First-principles data

1. the aqueous cleavage of the In-As bond of In(OH)2(H2O)-AsH2 (a cluster model of InAs) by OH⁻, 3 further explicit waters, etchant at 1 mol/L, hydrolysis: B3LYP-D4/C-PCM (remark: this method missed its lab check; the metal has fewer neighbors than in many solids, so may react far more easily than its film; the metal may hold too few waters; ωB97M-V's barriers on metals are below measured ones) Gibbs free energy at 25 °C of the upper point relative to the lower point (points taken from the ωB97M-V barrier) 129.0 kJ mol⁻¹
2. Si0.5Ge0.5(100)-(2×1) with one Cl per dimer atom, etch step (*Si)GeCl3 + *Si-Cl → *Si-*Si + GeCl4(g), where the two that stay were already bonded before the step (GeCl4 leaving, with a neighbour's Cl; once the site has reacted with 2 Cl2), 1.22 nm² cell, Ge site starting with 2.17, 2.17 and 2.17 Å bonds to Cl and one 2.52 Å bond to Si: HSE06-D3(BJ)//r²SCAN+rVV10 (remark: r2SCAN+rVV10 missed its lab check on barriers; a lower path may exist; includes the strain of a crowded layer; one random arrangement of the alloy) forward activation energy 0.67 eV, reverse activation barrier relative to the adsorbed products 0.65 eV, effective activation energy E_a,eff (largest uphill climb from any state to a later one, desorption included) 0.67 eV
3. gaseous GeCl3Br, name: bromotrichlorogermane: ωB97M-V//ωB97X-D3(BJ) proportion of Br 4p character in the vertically ionised molecular orbital 85 %, proportion of Cl 3p character in the vertically ionised molecular orbital 14 %, r_rms of the orbital vacated on vertical ionisation 1.7 Å
4. reaction of adsorbed MoH2 with adsorbed H to form adsorbed MoH and adsorbed H2 on the Si-terminated (112) surface of MoSi2 in the tetragonal structure: r²SCAN+rVV10//rev-vdW-DF2 (remark: the same calculation in rev-vdW-DF2 missed its lab check; probably too high; only an estimate, as no saddle converged) reaction barrier referenced to the separately adsorbed reactants 1.14 eV
5. breakdown of CH3C(O)2CC(CH2)O already adsorbed on molybdenum (111) into CH3C(O)O* and CH2C(C)O*: rev-vdW-DF2 (remark: not checked against measurements) ΔE_rxn (species adsorbed separately) -0.62 eV
6. vacancy of O at the head-to-tail 90° domain wall on (011) in polar orthorhombic (Pca21) HfO2, a twin that exchanges b and c, by the operation (a,c,b), charge 0, defect at (0.25, 0.75, 0.75) of the non-polar parent's cell, 3-fold O site, one defect per 74 Å² of wall: r²SCAN on r²SCAN+rVV10 geometries (remark: not checked against measurements) abs(E_domain 1 − E_domain 2) of the defect 0.001 eV
7. single interstitial Cu atom in a-Ta50Si20N30, optimized from starting points in the largest free-volume pockets, avg. over sites: RPBE on r²SCAN geometries (remark: the same calculation in r2SCAN missed its lab check; a learned potential made the glass; single hops understate the barrier to diffusion) single-hop diffusion barrier, easiest hop 0.81 eV, formation energy of the saddle-point configuration of the lowest-barrier hop, with μ_Cu = E(bulk Cu) 1.33 eV
8. a-SiCN:H with 39 at.% H (modeled as Si36N22C28H54), reaction Si-N + HF → Si-F + H-N of one molecule with one Si-N bond, for a single Si–N bond of 1.72 Å chosen as representative, the attacked Si having 3 N and 1 C nearest neighbours and the leaving N having 1 H and 2 Si, at 118° and 128° to the bond: rev-vdW-DF2 on r²SCAN+rVV10 geometries (remark: the same calculation in r2SCAN+rVV10 missed its lab check on reaction energies; the glass is a bond-switching model) reaction energy ΔE referenced to the isolated molecule and the bare glass, negative if favorable -0.32 eV
9. a-SiO2 slab with 4.1 surface OH per nm², reaction O-H* + Hf(NMe2)4 → O-Hf(NMe2)3* + HNMe2 (Hf(NMe2)4 = tetrakis(dimethylamido)hafnium) at a full inhibitor layer of (3-aminopropyl)triethoxysilane (bound by APTES + H* → SiC7H18NO2* + C2H6O; 1.4 per nm²), less one molecule per cell,, 1.45 nm² periodic slab, gas held at 10 Pa: transition-state theory on r²SCAN+rVV10 (remark: not checked against measurements; from a constrained structure, not a true saddle; one patch of a glass that a learned potential made; the slab has a lower form; with estimated vibrations) common logarithm of the rate coefficient for the reverse process (per second) at 250 °C 3.1, base-10 logarithm of the reactive sticking coefficient, 250 °C 0.0
10. intermediate in the aqueous cleavage of the Si-N bond of Si(OH)3-NH2 (a cluster model of silicon nitride) by water, 3 further explicit waters, in pure water, associative path; at this point: adduct: ωB97M-V/SMD//B3LYP-D4 Wiberg bond index of the Si–N bond to the leaving group 0.41, central Si atomic charge (IAO) 1.86 e, leaving-nitrogen IAO charge -0.76 e
11. bare CoSi2(111), ending in a Si-Co-Si trilayer, C atom (in CH3; bonded to 3 H, and to Si of the surface) of reacted ZnMe2 (split into CH3Zn (on Co) and CH3 (on Si)), coverage 0.91 per nm²: RPBE ΔSCF on r²SCAN+rVV10 geometries (remark: not checked against measurements; other products may be lower) core-level C 1s binding-energy shift (relative to C bonded to 3 H and Zn in gaseous ZnMe2, after adding the adsorbate-free surface's work function) -1.22 eV
12. Mg_Ga near the a-HfO2/a-InGa3Zn2O8 interface, 2.9 Å deep in a-InGa3Zn2O8, measured from interface 1: HSE06 hybrid DFT (remark: one site in one model; shallow levels aren't counted) stable charge state at the a-InGa3Zn2O8 VBM 1 e, most stable charge state when E_F lies at the CBM of a-InGa3Zn2O8 -1 e
13. reaction Ni(iPr-dad)2* → Ni(CH3CH(CH3)NCHCHNC(CH3)CH3)(iPr-dad)* + H* on Al/Ni-terminated NiAl(110), iPr-dad: 1,4-diisopropyl-1,4-diazabutadiene: harmonic transition-state theory on optB88-vdW//rev-vdW-DF2 (remark: the same calculation in rev-vdW-DF2 missed its lab check on barriers) log10(k_f/s⁻¹) at 200 °C 6.9, log10(k_f/s⁻¹) at 300 °C 7.8, log10(k_f/s⁻¹) at 400 °C 8.5, log10(k_rev/s⁻¹) at 300 °C, per site at unit coverages -0.1, reactive sticking coefficient at 300 °C (log10) 0.0
14. non-crystalline In2O3, In atom (bonded to 5 O at 2.05 to 2.20 Å), pristine, quenched model 4: LAK on r²SCAN geometries (remark: such values missed their lab check, which had only other elements; a learned potential made the glass) ¹¹⁵In NQCC (C_Q) -211 MHz
15. In3AlAs4 (No. 215), chromium on the indium site (Cr_In), ordered alloy: HSE06 hybrid DFT shortest Cr–As separation, defect charge +1 2.45 Å, off-centre displacement of the Cr atom at charge +1 0.01 Å, shortest Cr–As separation, defect charge 0 2.48 Å, off-centre displacement of the Cr atom at charge 0 0.09 Å, shortest Cr–As separation, defect charge -1 2.53 Å, off-centre displacement of the Cr atom at charge -1 0.01 Å
16. gas-phase reaction HfCl3(NEtMe) → HfHCl3 + MeN=CHMe: ωB97M(2)//PBE0-D3(BJ) (remark: not checked against measurements) ΔH_rxn at 298 K 218.1 kJ mol⁻¹